{"compound": "MoW2Te6", "space_group": "P3m1", "method": "r2SCAN and r2SCAN+rVV10", "highest polar LO phonon frequency [cm⁻¹]": 293}
{"compound": "MoV2TiO6", "space_group": "R3", "method": "r2SCAN+U and HSE06", "highest polar LO phonon frequency [cm⁻¹]": 699}
{"compound": "NiInF6", "space_group": "P-1", "method": "r2SCAN+U and HSE06", "highest polar LO phonon frequency [cm⁻¹]": 674}
{"compound": "BaBiO5As", "space_group": "P-1", "method": "r2SCAN", "highest polar LO phonon frequency [cm⁻¹]": 871}
{"compound": "Cu3ScO6", "space_group": "Cmmm", "method": "r2SCAN and HSE06", "highest polar LO phonon frequency [cm⁻¹]": 701}
{"compound": "In2BaTe2S2", "space_group": "Cccm", "method": "r2SCAN and r2SCAN+rVV10", "highest polar LO phonon frequency [cm⁻¹]": 311}
{"compound": "Ho2Ti2O7", "space_group": "Fd-3m", "method": "r2SCAN", "highest polar LO phonon frequency [cm⁻¹]": 728}
{"compound": "CuIn4AlSe8", "space_group": "P-42m", "method": "r2SCAN and r2SCAN+rVV10", "highest polar LO phonon frequency [cm⁻¹]": 372}